Calculated properties

DFT (LDA) predicts that NbMo₃S₂Se₆ [P3m1] has a formation energy from the elements of -0.8 eV per atom.

optB88-vdW gives Tl₂AsBi [I-42d] (remark: doubtful: it includes the strain energy of another functional's geometry) a formation energy from the elements of 0.2 eV per atom.

OFR2 gives Sr₂Ni₃ [P-3m1] a formation energy from the elements of -0.1 eV per atom.

DFT-HSE06 predicts that Mo2TiSe6 [C2/m] (remark: doubtful: it includes the strain energy of another functional's geometry) has a formation energy from the elements of -0.8 eV per atom.

RPA@r²SCAN gives MgO [F-43m] a formation energy from the elements of -2.9 eV per atom. Measurements on MgO (phase not stated) find a formation enthalpy of -601.7 kJ/mol, or -3.1181 eV/atom (298 K, macrocrystalline).

DFT-r2SCAN gives ZrTi2O [Cmmm] a formation energy from the elements of -1.6 eV per atom.

r²SCAN+rVV10 predicts that Hf₃Se₅Te [R3] (remark: doubtful: it includes the strain energy of another functional's geometry) has a formation energy from the elements of -1.5 eV per atom.

DFT-PBEsol gives ordered TaSi₀.₅Ge₀.₅ [Cmmm] a formation energy from the elements of -0.2 eV per atom.

AM05 gives La₃Y₃Zn₃Al₂Ga [Imm2] (remark: doubtful: it includes the strain energy of another functional's geometry) a formation energy from the elements of -0.3 eV per atom.

TM gives ordered Zr₀.₅Ti₁.₅Pd [Amm2] a formation energy from the elements of -0.4 eV per atom.

DFT-PBEsol predicts that HfZrRh2As2 [P-4m2] has a formation energy from the elements of -1.0 eV per atom.

DFT-r2SCAN gives Hf₂MoRu [P4/mmm] a formation energy from the elements of -0.4 eV per atom.

DFT-r2SCAN predicts that TiGaB [P-6m2] has a formation energy from the elements of -0.3 eV per atom.

RPA@r²SCAN predicts that CaBeAsH [P3m1] has a formation energy from the elements of -0.8 eV per atom.

DFT-HSE06 gives LuTaO₄ [C2/m] (remark: doubtful: it includes the strain energy of another functional's geometry) a formation energy from the elements of -3.3 eV per atom.

DFT-r2SCAN predicts that Pb₃Se₄ [C2/m] has a formation energy from the elements of -0.4 eV per atom.

AM05 predicts that CoPdAu₂In [P3m1] (remark: not the ground state; doubtful: it includes the strain energy of another functional's geometry) has a formation energy from the elements of 0.1 eV per atom.

PET-MAD-S 1.6+D3(BJ) (machine-learned potential) gives Na₃LuCl₆ [R3] a formation energy from the elements of -2.4 eV per atom.

PET-OMat-S (machine-learned potential) gives ordered Cs₀.₅Rb₀.₅LiS [P4mm] a formation energy from the elements of -1.2 eV per atom.

DFT-PBEsol gives RbK₂TeF [P4/mmm] a formation energy from the elements of -1.7 eV per atom.

PET-OMAD-S (machine-learned potential) gives HgGa4P4S [R3m] a formation energy from the elements of -0.4 eV per atom.

DFT-PBEsol gives YScAsTe [R3m] a formation energy from the elements of -1.4 eV per atom.

OFR2 gives ScTiAuGa [P4mm] a formation energy from the elements of -0.5 eV per atom.

GAM predicts that CdTa₂O₆ [Imm2] has a formation energy from the elements of -2.1 eV per atom.